KBiBeF6 (space group P21/m); r2SCAN shifted to the HSE06 gap; refractive index in the long-wavelength limit: 1.58; ion-clamped dielectric constant: 2.48; refractive index at a wavelength of 589 nm: 1.59; Δn (long-wavelength limit): 0.016; birefringence (λ = 589 nm): 0.016; Abbe number: 53